Calculated properties

According to DFT (LDA), the (311) surface of cubic BaB6 in Pm-3m (film 6.4 angstroms in thickness) has a work function of 3.63 eV. In the lab, BaB6 (Pm-3m) shows a work function of 3.4 eV (thermionic emission).
At the HSE03 level, the (001) surface of orthorhombic Ni5Si in Pmmn (film 9.8 angstroms in thickness) (remark: doubtful: the cells may be in different spin or electronic states, so their differences needn't come from the stated change) shows a work function of 4.16 eV.
At the DFT-r2SCAN level, the (010) surface of monoclinic Sc2CoSiGe in C2/m (film 3.9 angstroms in thickness) shows a work function of 3.92 eV.
According to optPBE-vdW, the (110) surface of tetragonal Rh8Sn in I4/mmm (film 11.5 angstroms in thickness) has a work function of 5.17 eV.
At the DFT-r2SCAN level, the (010) surface of monoclinic LiSbS in P2_1/m (film 19.6 angstroms in thickness) shows a work function of 4.30 eV.
According to r²SCAN+SOC, the (101) surface of tetragonal RhPt in P4/nmm (film 10.2 angstroms in thickness) has a work function of 5.19 eV.
According to DFT-PBEsol, the (001) surface of tetragonal ScZr8 in I4/mmm (film 8.8 angstroms in thickness) has a work function of 3.88 eV.
According to r²SCAN+SOC, the (010) surface of orthorhombic Y3C in Immm (film 5.0 angstroms in thickness) has a work function of 2.66 eV.
At the rVV10 level, a nanosheet of monoclinic ZrMoS2Te2 in Cm (2L) (remark: doubtful) shows a work function of 5.79 eV.
At the DFT-HSE06 level, a (0001) thin film of MgGa2 (approximately 10 Å thick) shows a work function of 4.47 eV.
At the SOGGA level, the (101) surface of Ta4GaB in P4/mcc (9.6 Å film) shows a work function of 3.87 eV.
According to vdW-DF2, the (110) surface of monoclinic Ta6Ru5Rh in C2/m (film 8.1 angstroms in thickness) has a work function of 4.04 eV.
According to DFT-r2SCAN, the (001) surface of orthorhombic IrAl3 in Cmcm (film 12.7 angstroms in thickness) has a work function of 4.35 eV.
At the BEEF-vdW level, the (100) surface of tetragonal Cu3In in I4/mmm (film 3.8 angstroms in thickness) shows a work function of 4.34 eV.
At the BEEF-vdW level, a nanosheet of monoclinic PtNb2Te6 in C2/m (layer count 1) shows a work function of 4.84 eV.
According to optB88-vdW, the (100) surface of Zr5Ru in C2/m (20.5 Å film) has a work function of 2.97 eV.